Simulation summary

In experiments on Eu2O3 (B-type, C2/m), the refractive index is 2.07 (at 589 nm, only one index listed). In experiments on Eu2O3 (Ia-3), the electronic permittivity is 4.4 (square of refractive index). PBEsol+U gives A-type europium(III) oxide [P-3m1, No. 164] an electronic permittivity of 4.85, an ionic permittivity of 15.9, a refractive index of 2.20, a birefringence of 0.022, a reflectance below the gap of 0.141 and an electronic polarisability of 9.49 Å³ per formula unit.
HSE predicts that Rb2NbCl6 [I4/mmm, No. 139] has an electronic permittivity of 3.03, a refractive index of 1.74, a birefringence of 0.022, a reflectance below the gap of 0.073 and an electronic polarisability of 23.8 Å³ per formula unit.
r²SCAN predicts that BaGeTeO6 [P312, No. 149] has an electronic permittivity of 3.24, an ionic permittivity of 6.45, a refractive index of 1.80, a birefringence of 0.113, a reflectance below the gap of 0.082 and an electronic polarisability of 13.5 Å³ per formula unit.
r2SCAN+U and HSE06 predicts that NH4NiGa2(PO4)3·2H2O [C2/c, No. 15] (remark: has imaginary modes) has an electronic permittivity of 2.57, a refractive index of 1.60, a birefringence of 0.034, a reflectance below the gap of 0.054, an electronic polarisability of 23.4 Å³ per formula unit and a highest polar longitudinal frequency of 3590 cm-1.